## SrH4O2Cl2 in C2/m
HSEsol results
remark: doubtful: it relaxed to a cell whose proportions differ from the given one's by over 8%
calculated bandgap energy: 6.83 eV

## In2GaAlSb3As in P1
r2SCAN meta-GGA results
formation energy from the elements: -0.29 eV atom⁻¹

## Cu3PTe4 in P-43m
HISS results
B0: 57 GPa

## Hf2Mo in P4/mmm
MACE-MPA-0 (machine-learned potential) results
B0: 126 GPa

## Al2GeSe in I-42d, +3% biaxial strain parallel to (001)
HSE06 hybrid DFT results
calculated smallest direct gap: 1.797 eV

## ordered Al0.5Ga0.5O in Imm2
r2SCAN+D3(BJ)-ATM results
static dielectric constant κ: 10.0

## CoNi2Pt3Cu6 in C2/m
EAM (force field) results
B0: 154 GPa

## Al3PAs2 in P3m1, uniaxially strained by +1% along [1-100]
PET-OMAD-S (machine-learned potential) results
strain energy: 0.678 meV atom⁻¹
uniaxial stress (tension positive): 1.002 GPa

## CuHg2AlSe4 in I-4
HSE06 hybrid DFT results
calculated smallest direct gap: 0.868 eV
mh* (harmonic average over directions): 0.230 m₀

## NaGeP in R3m
DFT (PBEsol) results
mh* (harmonic average over directions): 0.438 m₀
Voigt–Reuss–Hill shear modulus: 27.74 GPa
Hill-averaged Young's modulus: 68.48 GPa
elastic stiffness coefficient c11: 111.1 GPa
elastic stiffness coefficient c12: 23.46 GPa

## sulvanite-type Cu3VTe4
r2SCAN meta-GGA results
Poisson's ratio from the Hill-averaged bulk and shear moduli: 0.241
isotropic aggregate VP: 3.172 km/s
transverse elastic wave velocity in the polycrystal: 1.853 km/s
Debye temperature from elastic wave velocities: 207.2 K

## LaScGa2 in P4/mmm, +1% uniaxial deformation along [001], cell otherwise fixed
HISS results
calculated bandgap energy: 0.00 eV

## ordered Ge0.75Sn0.25C in Pm
HSE06 hybrid DFT results
DOS near EF (about ±0.2 eV): 0.170 states/eV per atom

## RbRhTe2 in R-3m
r2SCAN meta-GGA results
average electron effective mass: 0.23 m₀

## Pb5SnTe6 in C2/m, +2.25% biaxial strain parallel to (100)
HSE06 hybrid DFT results
remark: without LO-TO splitting
ω_max(Γ): 104 cm^-1

## InGa2Al3Sb6 in P3m1
DFT-LDA results
cell volume per atom: 29.4 Å3/atom